Computed values

Task: estimate the HSE06 result for ZnBa₂P₂ in Ibam, no. 72.
Answer: calculated electronic band gap 1.26 eV

Q: What does the study of a defect (r2SCAN, against HSE06's band edges) give for N on S's site in CuCdGaS3 in Cm?
A: The defect formation energy for a midgap Fermi level, minimized over the allowed atomic chemical potentials is 2.07 eV and the formation energy of the defect on its preferred site (Fermi level at midgap, most favourable chemical potentials) is 1.79 eV.

Q: What does r2SCAN give for Al₆MnSi₂(101̄0) surface in P6̄2m, no. 189?
A: The work function is 3.99 eV.

Task: estimate the r2SCAN result for ScAgSr₂O₄(110) surface in P4/mmm, no. 123.
Answer: valence band maximum below the vacuum level 5.29 eV

Experimentally, TaNaO3 (Pnma) has a band gap of 4.0 eV (perovskite, powder, solid-state synthesis at 850 °C).
Q: What does HSE06 give for orthorhombic TaNaO₃ in Pnma, no. 62?
A: The calculated direct gap Eg^dir is 4.21 eV.

Q: What does r2SCAN give for Gd7YGa8O24 in Cm (remark: the magnetic order is undecided)?
A: The total magnetic moment per atom is 0.17 μB per atom.

Q: What does r2SCAN give for the (001) surface of Pb3O2Br2 in C2/m?
A: The NH₃ adsorption energy ΔE_ads in the molecular state from r2SCAN is -0.29 eV.

Task: estimate the HSE06 result for Gd₂SiI₂ in P3̄m1, no. 164.
Answer: calculated direct gap Eg^dir 0.49 eV

Q: What does PBEsol give for ZrHfC₂ in P4/mmm, no. 123?
A: The enthalpy of formation is -0.96 eV/atom.

Task: estimate the r2SCAN result for Be₂ZnTe₃ in Cc, no. 9.
Answer: r2SCAN high-frequency relative permittivity 7.23

Task: estimate the HSE06 result for AlSr₃SbO₇ in I4mm, no. 107.
Answer: smallest HSE06 direct gap between the first and second conduction bands near the band edge (up to 5 eV) 2.46 eV

Q: What does r2SCAN+U give for V₇Ga₈LuO₂₄ in P3̄m1, no. 164?
A: The rigidity modulus is 84 GPa and the Young modulus is 222 GPa.

Q: What does HSE06 give for Zn₃La₄O₉ in Pnma, no. 62?
A: The calculated direct gap Eg^dir is 3.43 eV.

Q: What does r2SCAN+rVV10 give for Bi₂CaO₄ in C2/m, no. 12?
A: The rigidity modulus is 32 GPa and the Young modulus is 81 GPa.

Q: What does r2SCAN+U give for NiBaTeO₆(112̄1) surface in P312, no. 149 (no spin) (remark: may be polar)?
A: The E_surf is 1.08 J m⁻².

Q: What does the study of a defect (r2SCAN, against HSE06's band edges) give for the point defect Zr_Mo in Mo₂Ba₃O₉ in R3̄c, no. 167?
A: The defect formation energy for a midgap Fermi level, minimized over the allowed atomic chemical potentials is 2.23 eV.